Calculated properties

r2SCAN gives triclinic Na3MgHP2O8 (P-1) an average atomic basin volume of sodium from Bader analysis of 8.3 Å3, an average atomic basin volume of magnesium from Bader analysis of 4.7 Å3, an average atomic basin volume of hydrogen from Bader analysis of 1.1 Å3, an average atomic basin volume of phosphorus from Bader analysis of 2.8 Å3 and an average atomic basin volume of oxygen from Bader analysis of 15.7 Å3.

r2SCAN gives tetragonal Sr2PdAgN (P4/mmm) a nearest-neighbour Pd–N distance of 2.00 angstrom, a nearest-neighbour Sr–N distance of 2.65 angstrom and a nearest-neighbour Sr–Ag distance of 3.32 angstrom.

r2SCAN+rVV10 gives hexagonal RbK4CuAs2 (P63/mmc) a m_e* in the ab plane of 0.30 mₑ and an electron effective mass m_e* along the c direction of 0.19 mₑ.

r2SCAN gives orthorhombic SrPtZn2Ge (Imm2) a magnitude of the Ge quadrupole coupling constant of 24.9 MHz and a highest-frequency Ge NQR line of 4.15 MHz.